First-principles data

HfZrN (Pmn21)
functional: r²SCAN
density: 9.97 g/cm³
energy above competing phases: 4 meV/atom
cohesive energy: 6.98 eV/atom
states at Fermi level: 0.41 per eV per atom

orthorhombic K3SbS4
functional: r²SCAN
density: 2.59 g/cm³
energy above competing phases: -42 meV/atom
cohesive energy: 3.19 eV/atom

LiDy2Ir2 (Immm, no. 71)
functional: r²SCAN
density: 12.15 g/cm³
energy above competing phases: -18 meV/atom
states at Fermi level: 0.35 per eV per atom

In15BSb16 (Cm, no. 8)
functional: r2SCAN+rVV10
density: 5.72 g/cm³
energy above competing phases: 61 meV/atom
cohesive energy: 2.95 eV/atom